Simulation summary

r2SCAN gives Se at the Cl position (SeCl) in Sb4O5Cl2 (P21/c) (1-in-8 replacement) a ΔE_sub of 2.47 eV.
vdW-DF2 predicts that the CoPt2Ni2Si4 (11-20) surface (P3m1) (3.9 Å thick film) has a WF of 4.78 eV.
PBEsol predicts that a neutral La-site vacancy (VLa) (next to 3 Ir and 3 Te) in La8Ir3Te4Se (R-3m) (32 atoms per supercell, pure elements as reference) has a defect formation energy of 4.22 eV.
vdW-DF gives Sb at the W position (SbW) (site 1 of 2) in NbW3Se8 (Imm2) (1-in-6 replacement) a density of electronic states g(E) within roughly 0.4 eV on either side of the Fermi level of 0.236 states/eV per atom.